DFT results

Within HSE06, CaAl2Te4 in P-42m, No. 111 is found to have an E_f of -0.8 eV/atom.

HgZn4Se2Te3 in R3m, No. 160 was studied in MACE-MPA-0+D3(BJ) (machine-learned potential), where its E_f equals -0.4 eV/atom.

Hf2Co2SiGe3 in Amm2, No. 38 was studied in HSE06, where its E_f equals -0.3 eV/atom.

Cu2ZnTiSe4 in I-42m, No. 121 was studied in SevenNet-0 (machine-learned potential), where its E_f equals -0.6 eV/atom.

Within RPA@r2SCAN, ZrTeClI in R3m, No. 160 is found to have an E_f of -1.0 eV/atom.

RbBaP in F-43m, No. 216 was studied in RPA@r2SCAN, where its E_f equals -0.8 eV/atom.

BaYPb in I4/mmm was studied in WC (remark: doubtful: it includes the strain energy of another functional's geometry), where its E_f equals -0.6 eV/atom.

Within r2SCAN, Ba2Ru2O7 in Fd-3m, No. 227 (remark: doubtful) is found to have an E_f of -1.7 eV/atom.